{"formula": "tetragonal Fe3Ni4", "sg": "I4/mmm", "xc": "DFT-r2SCAN", "mean energy of a set of vacancies [eV]": 1.04}
{"formula": "triclinic Y7Mn8TiTe8O48", "sg": "P-1", "xc": "r2SCAN+U", "shear modulus [GPa]": 69, "Young's modulus [GPa]": 179}
{"formula": "trigonal Rb2SnAs2Se6", "sg": "P-3", "xc": "vdW-DF3-opt2", "density [g/cm³]": 4.52, "energy above competing phases [meV/atom]": -2}
{"formula": "Lu11Y12HfO26(O2)11", "sg": "P1", "xc": "DFT-r2SCAN", "formation energy [eV/atom]": -3.21}
{"formula": "trigonal TiTeS", "sg": "P3m1", "xc": "r2SCAN+rVV10", "formation energy [eV/atom]": -1.19}
{"formula": "TlBiS2", "sg": "R-3m", "experiment": "band gap = 0.4 eV", "xc": "DFT-HSE06", "calculated least direct gap [eV]": 0.84}
{"formula": "Mg40Zn7SnN32", "sg": "Imm2", "case": "(010) surface", "xc": "DFT-r2SCAN", "surface energy [J/m2]": 1.08}
{"formula": "orthorhombic ZrSn15O32", "sg": "Fmmm", "xc": "B3LYP", "calculated band gap [eV]": 3.07}
{"formula": "cubic Sc3InO", "sg": "Pm-3m", "xc": "DFT-r2SCAN", "volume [Å³/atom]": 17.4}
{"formula": "pyrite-type ZnSe2 (100)", "xc": "r2SCAN+rVV10", "ionization potential [eV]": 5.18}
{"formula": "NiTeO4", "sg": "P21/c", "xc": "r2SCAN+U", "calculated band gap [eV]": 1.77}
{"formula": "monoclinic ordered Sc2Se0.5S2.5", "sg": "C2/m", "xc": "G0W0 with spin-orbit coupling", "calculated band gap [eV]": 1.48}
{"formula": "orthorhombic Ca3Pd4As4 (121)", "sg": "Immm", "xc": "RPBE", "adsorption energy of whole O2 in RPBE [eV]": -1.63}
{"formula": "tetragonal Bi3O2S3 (001)", "sg": "I4/mmm", "xc": "the study of adsorption in HSE06+D4 (starting from r2SCAN+rVV10's structures)", "adsorption energy of CO by HSE06+D4 [eV]": -0.17}
{"formula": "SrAg2SnSe4", "sg": "I222", "xc": "r2SCAN+rVV10", "volume [Å³/atom]": 26.5}
{"formula": "tetragonal MgRuGe", "sg": "P4/nmm", "xc": "r2SCAN+rVV10", "density [g/cm³]": 6.42, "energy above competing phases [meV/atom]": -82, "cohesive energy [eV/atom]": 4.55, "states at Fermi level [per eV per atom]": 0.31}
{"formula": "cubic CeAu2In (111)", "sg": "Fm-3m", "xc": "DFT-PBEsol", "surface energy [J/m2]": 1.16}
{"formula": "Ag2InGaS4", "sg": "I-4", "xc": "DD-r2SCANH with spin-orbit coupling", "calculated band gap [eV]": 2.15}
{"formula": "orthorhombic Mn2Co3Si (132)", "sg": "Cmmm", "xc": "DFT-r2SCAN", "work function [eV]": 4.55}
{"formula": "tetragonal Ti8Sb (110)", "sg": "I4/mmm", "xc": "DFT-r2SCAN", "surface energy [J/m2]": 1.59}
{"formula": "Rb2ZrV2O8", "sg": "P-3", "xc": "r2SCAN+U", "volume [Å³/atom]": 19.1}
{"formula": "Hg2CdZnS4", "sg": "I-42m", "case": "(001) surface", "xc": "HSE06, as a correction to r2SCAN+rVV10", "ionisation energy by HSE06 at the most stable face [eV]": 6.03, "electron affinity by HSE06 [eV]": 4.57}
{"formula": "tetragonal Sr5Al3F19", "sg": "I4/m", "xc": "DFT-r2SCAN", "density [g/cm³]": 4.14, "energy above competing phases [meV/atom]": 12, "cohesive energy [eV/atom]": 5.43}
{"formula": "KHg(NO3)Cl2", "sg": "P63/mmc", "xc": "r2SCAN+rVV10", "volume [Å³/atom]": 19.0}
{"formula": "triclinic Ag2PbP2O7", "sg": "P-1", "xc": "DFT-HSE06", "calculated band gap [eV]": 4.07}
{"formula": "Sr2Zn3As2O2", "sg": "I4/mmm", "xc": "r2SCAN+rVV10", "formation energy [eV/atom]": -1.52}
{"formula": "ferroelectric orthorhombic ZrO2", "case": "Mg_i defect", "xc": "the study of a defect (r2SCAN, against HSE06's band edges, with one trapped carrier's self-interaction removed)", "defect's formation energy in mid-gap, under the growth that favours it [eV]": 0.66, "interstitial's formation energy in mid-gap, from its element [eV]": 0.07}
{"formula": "MgCdTe2", "sg": "I-42d", "xc": "r2SCAN+rVV10", "shear modulus [GPa]": 13, "Young's modulus [GPa]": 36}
{"formula": "monoclinic Na2ZnRhO4", "sg": "P2/c", "xc": "DFT-HSE06", "volume [Å³/atom]": 10.8}
{"formula": "orthorhombic Mg11Mn2O13 (011)", "sg": "Immm", "xc": "the study of adsorption in HSE06 (starting from r2SCAN's structures)", "remark": "on one of two sides that nearly tie", "adsorption energy of OH by HSE06 [eV]": -0.75}
{"formula": "tetragonal ScMn4Al8", "sg": "I4/mmm", "xc": "DFT-r2SCAN", "shear modulus [GPa]": 84, "Young's modulus [GPa]": 197}
{"formula": "Ni2V4O9", "sg": "P-3c1", "xc": "DFT-r2SCAN", "calculated band gap [eV]": 0.00}